First-principles data

At the r2SCAN level, Cu$_{16}$MgFe$_7$Sn$_8$Se$_{32}$ in I$\bar{4}$2m, no. 121 shows a D$_{calc}$ of 5.51 g/cc, an energy above the convex hull of competing phases of 27 meV atom⁻¹, an atomisation energy per atom of 3.57 eV per atom and a N(E$_F$) of 0.00 per eV per atom.